First-principles data

r2SCAN run on orthorhombic Ti₄Zn₃Al (Pmmm) finished: enthalpy of formation = -0.31 eV/atom
r2SCAN+rVV10 run on tetragonal CaInN (P4/nmm) finished: enthalpy of formation = -0.73 eV/atom